[HSE06//r2SCAN+rVV10] H-passivated Si(111) (one H per top Si atom) in which 0.9 H/nm² have been swapped for Br, 1.15 nm^2 surface supercell (remark: r2SCAN+rVV10 missed its lab check on level shifts): vacuum level shift relative to the unmodified surface, referenced to the electrostatic potential deep in the slab = 0.21 eV